We ran RPBE on r2SCAN geometries on La impurity in orthorhombic molybdenum hemicarbide (Mo2C) (Pbcn) (rich limits set by the pure elements or spontaneous vacancies, ignoring other compounds) (remark: the same calculation in r2SCAN missed its lab check) and found that its equilibrium activation energy for diffusion by the Mo vacancy mechanism, relative to its most stable site (Mo-rich limit) is 4.30 eV and its activation energy for Mo-vacancy-mediated diffusion at equilibrium under C-rich conditions, referenced to the most stable site is 4.02 eV.

When dissolved Cd in MoP (P-6m2) (rich limits set by the pure elements or spontaneous vacancies, ignoring other compounds) is calculated with PBEsol on r2SCAN geometries (remark: the same calculation in r2SCAN missed its lab check; this route is in doubt), the equilibrium activation energy for diffusion by the Mo vacancy mechanism, relative to its most stable site (Mo-rich limit) is 7.59 eV and the activation energy for Mo-vacancy-mediated diffusion at equilibrium under P-rich conditions, referenced to the most stable site is 4.68 eV.

When Os impurity in cubic trimolybdenum silicide (Mo3Si) (Pm-3n) (rich limits set by the pure elements or spontaneous vacancies, ignoring other compounds) is calculated with PBEsol on r2SCAN geometries (remark: the same calculation in r2SCAN missed its lab check; this route is in doubt), the equilibrium activation energy for diffusion by the Mo vacancy mechanism, relative to its most stable site (Mo-rich limit) is 5.29 eV and the activation energy for Mo-vacancy-mediated diffusion at equilibrium under Si-rich conditions, referenced to the most stable site is 4.38 eV.

We ran RPBE on r2SCAN geometries on Rh impurity in orthorhombic molybdenum mononitride (MoN) (Pnma) (rich limits set by the pure elements or spontaneous vacancies, ignoring other compounds) (remark: the same calculation in r2SCAN missed its lab check; the perfect host can distort, which makes this less sure; this route is in doubt) and found that its equilibrium activation energy for diffusion by the Mo vacancy mechanism, relative to its most stable site (Mo-rich limit) is 2.80 eV and its activation energy for Mo-vacancy-mediated diffusion at equilibrium under N-rich conditions, referenced to the most stable site is 2.36 eV.

When V impurity in cubic Mo3Al (Pm-3n) (rich limits set by the pure elements or spontaneous vacancies, ignoring other compounds) is calculated with optB86b-vdW on r2SCAN geometries (remark: the same calculation in r2SCAN missed its lab check; this route is in doubt), the equilibrium activation energy for diffusion by the Mo vacancy mechanism, relative to its most stable site (Mo-rich limit) is 6.35 eV and the activation energy for Mo-vacancy-mediated diffusion at equilibrium under Al-rich conditions, referenced to the most stable site is 6.05 eV.